First-principles data

on W(110), the step W(cyclo-CCHCHCHCHCH)(C₆H₆)(a) → W(C₆H₆)(a) + cyclo-CCHCHCHCHCH(a)
functional: rev-vdW-DF2
d(W–C) at the transition state for the bond being cleaved: 3.14 Å
magnitude of the TS imaginary frequency with the slab atoms held fixed: 48 cm⁻¹
net Bader charge on the adsorbate in the activated complex: -1.05 e
ZPVE correction to the forward barrier height: 0.06 eV